Simulation summary

| Compound | System | Functional | Remark | Result |
|---|---|---|---|---|
| clean TiN(100) | reaction [C4H9S]* + TiI4 → I* + [C4H9S]TiI3* at a full inhibitor layer of butanethiol (bound by BuSH → C4H9S* + ½ H2; 5.6 per nm²), less one molecule per cell,, 1.78 nm² cell, gas at 10 Pa | transition-state theory on r2SCAN+rVV10 | not checked against measurements; from a constrained structure, not a true saddle; the reference layer relaxed to a lower form; the top is only an upper limit; the top may be a constrained point on the way into the layer; the top of the way in, as none of the reaction's own was located; with estimated vibrations | log10 of the pre-exponential factor for the reaction from the adsorbed state in s⁻¹ at 400 °C 12.3; log10(k/s⁻¹) from the adsorbed state at 400 °C -3.9 |
| non-crystalline SiO2 with 4.1 surface OH groups per square nanometer | reaction Mo(MeCp)(CO)2(NO) → Mo(MeCp)(CO)(NO)* + CO (Mo(MeCp)(CO)2(NO) = dicarbonyl(methylcyclopentadienyl)(nitrosyl)molybdenum) at a full inhibitor layer of acetic acid (bound by AcOH + OH* → C2H3O2* + H2O; 3.4 per nm²), 1.45 nm² cell | HSE06-D3(BJ)//r2SCAN+rVV10 | not checked against measurements; an unconfirmed saddle; one patch of a glass that a learned potential made; the slab has a lower form | E_TS relative to the separated reactants 1.28 eV; E_a from the adsorbed state 2.05 eV; E_TS(inhibited) − E_TS(uninhibited), each at its best site 0.50 eV |
| a-HfO2 (6.7 OH nm⁻²) bearing O-Ru(dmpd)* from O-H* + Ru(dmpd)2 → O-Ru(dmpd)* + Hdmpd | reaction Ru(dmpd)* + H2 → RuH(dmpd)* + H* (with that H on an atom that held the fragment), 1.19 nm² cell | r2SCAN+rVV10 | not checked against measurements; one patch of a glass that a learned potential made; the precursor's own reaction is doubtful; the product is barely a minimum | reaction energy to the adsorbed products, relative to the separated reactants 0.51 eV |
| bare Cu(111) surface | reaction Mo(C6H6)2 → C12H11Mo* + H* (by C-H scission), 0.88 nm² cell, gas at 10 Pa | transition-state theory on r2SCAN+rVV10 | this method missed its lab check on sticking probabilities; a higher saddle may lie on the way | log10 of the pre-exponential factor for the reaction from the adsorbed state in s⁻¹ at 250 °C 13.1 |